## niobium platinum germanide (NbPtGe) (Pnma, No. 62)
PET-MAD-S 1.6 (machine-learned potential) results
shear modulus (VRH average): 49.99 GPa
E_VRH: 138.1 GPa
polycrystalline Poisson's ratio ν (Hill average): 0.381
polycrystalline longitudinal sound velocity: 4.566 km/s
transverse acoustic velocity v_T in polycrystalline form: 2.004 km/s
Debye temperature Θ_D from the average sound velocity: 267.1 K

## Ni-Cu-Al compound Ni₂CuAl₄ (R3̄m, No. 166)
MACE-MPA-0 (machine-learned potential) results
shear modulus (VRH average): 26.22 GPa
E_VRH: 71.65 GPa
C11: 112.0 GPa
C12: 76.04 GPa
C13: 67.80 GPa
C33: 164.0 GPa

## PtPdGe₂Si₂ (R3̄m, No. 166)
MACE-MPA-0 (machine-learned potential) results
shear modulus (VRH average): 16.77 GPa
E_VRH: 48.11 GPa
C11: 149.1 GPa
C12: 111.0 GPa
C13: 111.9 GPa
C33: 135.6 GPa

## manganese tin tantalum oxide (MnSn₂TaO₈) (Immm, No. 71)
MACE-MPA-0 (machine-learned potential) results
shear modulus (VRH average): 79.14 GPa
E_VRH: 205.7 GPa
highest Gamma-point phonon wavenumber of the calculated cell: 755.4 cm^-1
relative energy E_rel (reference: Cmmm ordering): -3.504 meV per atom
polycrystalline Poisson's ratio ν (Hill average): 0.299
polycrystalline longitudinal sound velocity: 6.365 km/s

## AsCl₅ (P2₁/c, No. 14)
rVV10 results
shear modulus (VRH average): 5.86 GPa
E_VRH: 15.18 GPa
polycrystalline Poisson's ratio ν (Hill average): 0.295

## body-centered cubic Na
MACE-MPA-0 (machine-learned potential) results
shear modulus (VRH average): 2.60 GPa
E_VRH: 6.97 GPa
C11: 8.15 GPa
C12: 6.91 GPa
C44: 6.01 GPa
polycrystalline Poisson's ratio ν (Hill average): 0.341
measured: shear modulus = 2.53 GPa, Young's modulus = 6.8 GPa (bcc), C11 = 7.3 GPa (cubic, single crystal, 298 K, adiabatic), C12 = 6.1 GPa (bcc, single crystal, 298 K), C44 = 4.19 GPa (cubic, single crystal, 299 K), Poisson's ratio = 0.342 (bcc)

## sodium copper selenide (NaCuSe) (P6₃/mmc, No. 194)
DFT (r2SCAN) results
shear modulus (VRH average): 24.01 GPa
E_VRH: 60.98 GPa
C11: 128.2 GPa
C12: 56.33 GPa
C13: 16.86 GPa

## terbium copper carbide (TbCuC₂) (Amm2, No. 38)
SevenNet-0 (machine-learned potential) results
shear modulus (VRH average): 52.08 GPa
E_VRH: 136.5 GPa
polycrystalline Poisson's ratio ν (Hill average): 0.310
polycrystalline longitudinal sound velocity: 4.872 km/s
transverse acoustic velocity v_T in polycrystalline form: 2.554 km/s
Debye temperature Θ_D from the average sound velocity: 363.4 K

## Zn₂Hg₂STe₃ (P3m1, No. 156)
Stillinger-Weber (force field) results
shear modulus (VRH average): 18.21 GPa
E_VRH: 48.85 GPa
C11: 73.43 GPa
C12: 39.15 GPa
C13: 38.25 GPa
C33: 85.24 GPa

## Ti₂MnFePt₂Al₂ (P4̄m2, No. 115)
MACE-MPA-0 (machine-learned potential) results
shear modulus (VRH average): 60.51 GPa
E_VRH: 162.1 GPa
C11: 282.8 GPa
C12: 79.04 GPa
C13: 149.5 GPa
C33: 194.2 GPa

## RhGeS (P2₁/c, No. 14)
PET-MAD-S 1.6 (machine-learned potential) results
shear modulus (VRH average): 79.01 GPa
E_VRH: 196.4 GPa
polycrystalline Poisson's ratio ν (Hill average): 0.243
polycrystalline longitudinal sound velocity: 5.798 km/s
transverse acoustic velocity v_T in polycrystalline form: 3.378 km/s
Debye temperature Θ_D from the average sound velocity: 437.4 K

## Ti-Nb-Cu compound Ti₂Nb₃Cu₅ (P4/mmm, No. 123)
PET-OMat-S (machine-learned potential) results
shear modulus (VRH average): 35.50 GPa
E_VRH: 98.01 GPa
C11: 154.0 GPa
C12: 130.7 GPa
C13: 123.5 GPa
C33: 167.8 GPa

## ordered Cd₀.₆Zn₀.₄Se (I4̄m2, No. 119)
DFT (PBEsol) results
shear modulus (VRH average): 19.28 GPa
E_VRH: 51.96 GPa
C11: 87.36 GPa
C12: 32.46 GPa
C13: 49.49 GPa

## Ta3Nb2MoC6 (P3m1)
PET-OMat-S (machine-learned potential) results
shear modulus (VRH average): 169.8 GPa
E_VRH: 429.5 GPa
C11: 517.9 GPa
C12: 181.8 GPa
C13: 214.5 GPa
C33: 484.8 GPa

## LaTaN₂O (P2₁/c, No. 14)
MACE-MPA-0 (machine-learned potential) results
shear modulus (VRH average): 99.41 GPa
E_VRH: 253.4 GPa
polycrystalline Poisson's ratio ν (Hill average): 0.275
polycrystalline longitudinal sound velocity: 5.978 km/s
transverse acoustic velocity v_T in polycrystalline form: 3.331 km/s
Debye temperature Θ_D from the average sound velocity: 463.9 K

## Ru-Au compound Ru₅Au (P4/mmm, No. 123), fixed Pt₅Au cell
PET-OMat-S (machine-learned potential) results
shear modulus (VRH average): 81.17 GPa
E_VRH: 206.7 GPa
C11: 325.0 GPa
C12: 77.74 GPa
C13: 95.11 GPa
C33: 204.1 GPa

## Mg-La-Nd-Cu compound Mg₄La₂NdCu₄ (Immm, No. 71)
MACE-MPA-0 (machine-learned potential) results
remark: doubtful: it relaxed to a cell whose proportions differ from the given one's by over 8%
shear modulus (VRH average): 12.14 GPa
E_VRH: 33.47 GPa
polycrystalline Poisson's ratio ν (Hill average): 0.379
polycrystalline longitudinal sound velocity: 3.474 km/s
transverse acoustic velocity v_T in polycrystalline form: 1.533 km/s
Debye temperature Θ_D from the average sound velocity: 182.2 K

## Mg4La4Li3CdIn4 (P-43m)
PET-OMat-S (machine-learned potential) results
shear modulus (VRH average): 21.03 GPa
E_VRH: 54.10 GPa
C11: 64.57 GPa
C12: 30.99 GPa
C44: 24.45 GPa
polycrystalline Poisson's ratio ν (Hill average): 0.286

## V-W-Cr compound V₆WCr (P4/mmm, No. 123)
SevenNet-l3i5 (machine-learned potential) results
shear modulus (VRH average): 38.86 GPa
E_VRH: 109.6 GPa
C11: 249.5 GPa
C12: 193.1 GPa
C13: 169.7 GPa
C33: 262.7 GPa

## Sr-Mg-Ag-In compound SrMgAg₂In₂ (P3̄m1, No. 164)
PET-OMat-S (machine-learned potential) results
shear modulus (VRH average): 16.46 GPa
E_VRH: 43.57 GPa
C11: 82.69 GPa
C12: 48.38 GPa
C13: 20.28 GPa
C33: 51.31 GPa

## RbTaBr6 (R-3m)
DFT (PBEsol) results
shear modulus (VRH average): 3.10 GPa
E_VRH: 8.35 GPa
C11: 9.24 GPa
C12: 7.09 GPa
C13: 7.61 GPa

## Al₅P₂As₂Sb (C2, No. 5), fixed Ga₅P₂As₂Sb cell
GFN1-xTB (tight binding) results
shear modulus (VRH average): 27.28 GPa
E_VRH: 67.31 GPa
polycrystalline Poisson's ratio ν (Hill average): 0.234
polycrystalline longitudinal sound velocity: 4.942 km/s
transverse acoustic velocity v_T in polycrystalline form: 2.913 km/s
Debye temperature Θ_D from the average sound velocity: 332.3 K

## O (Cmcm, No. 63), starting from the Cmcm structure
rVV10 results
shear modulus (VRH average): 6.63 GPa
E_VRH: 17.64 GPa
polycrystalline Poisson's ratio ν (Hill average): 0.330

## Y-Ag-Ga compound YAg₄Ga (Cmmm, No. 65)
PET-OMat-S (machine-learned potential) results
shear modulus (VRH average): 26.32 GPa
E_VRH: 70.80 GPa
polycrystalline Poisson's ratio ν (Hill average): 0.345
polycrystalline longitudinal sound velocity: 3.705 km/s
transverse acoustic velocity v_T in polycrystalline form: 1.802 km/s
Debye temperature Θ_D from the average sound velocity: 221.5 K

## rubidium vanadium bromide (RbVBr₆) (F4̄3m, No. 216)
PET-OMat-S (machine-learned potential) results
shear modulus (VRH average): 1.46 GPa
E_VRH: 4.02 GPa
C11: 6.38 GPa
C12: 4.83 GPa
C44: 2.23 GPa
polycrystalline Poisson's ratio ν (Hill average): 0.375

## tungsten aluminum carbide (W₅Al₂C₃) (R3̄m, No. 166)
SevenNet-l3i5 (machine-learned potential) results
shear modulus (VRH average): 55.99 GPa
E_VRH: 156.1 GPa
C11: 300.3 GPa
C12: 199.9 GPa
C13: 212.1 GPa
C33: 364.1 GPa

## Mn₄Co₂SiGe (P4̄m2, No. 115)
PET-OMat-S (machine-learned potential) results
shear modulus (VRH average): 101.4 GPa
E_VRH: 259.9 GPa
C11: 353.6 GPa
C12: 85.15 GPa
C13: 154.7 GPa
C33: 286.2 GPa

## Co-Pt-Cu compound CoPt₄Cu₃ (I4/mmm, No. 139)
PET-OMat-S (machine-learned potential) results
shear modulus (VRH average): 67.01 GPa
E_VRH: 179.5 GPa
polycrystalline Poisson's ratio ν (Hill average): 0.339
polycrystalline longitudinal sound velocity: 4.210 km/s
transverse acoustic velocity v_T in polycrystalline form: 2.076 km/s
Debye temperature Θ_D from the average sound velocity: 289.6 K

## PbCd₂Se₂Te (P3m1, No. 156)
PET-OMAD-S (machine-learned potential) results
shear modulus (VRH average): 23.04 GPa
E_VRH: 60.80 GPa
C11: 82.98 GPa
C12: 41.00 GPa
C13: 43.12 GPa
C33: 84.41 GPa

## Ni-Cu compound NiCu₄ (I4/mmm, No. 139)
PET-OMat-S (machine-learned potential) results
shear modulus (VRH average): 57.27 GPa
E_VRH: 153.0 GPa
C11: 247.0 GPa
C12: 78.79 GPa
C13: 138.2 GPa
C33: 191.1 GPa

## TaNi2B4 (Immm)
SevenNet-0 (machine-learned potential) results
shear modulus (VRH average): 58.72 GPa
E_VRH: 163.1 GPa
polycrystalline Poisson's ratio ν (Hill average): 0.389
polycrystalline longitudinal sound velocity: 5.944 km/s
transverse acoustic velocity v_T in polycrystalline form: 2.534 km/s
Debye temperature Θ_D from the average sound velocity: 412.1 K

## Cu₂CdSiSe₂Te₂ (Fmm2, No. 42)
DFT (PBEsol) results
shear modulus (VRH average): 23.43 GPa
E_VRH: 62.35 GPa
polycrystalline Poisson's ratio ν (Hill average): 0.331
polycrystalline longitudinal sound velocity: 4.017 km/s
transverse acoustic velocity v_T in polycrystalline form: 2.021 km/s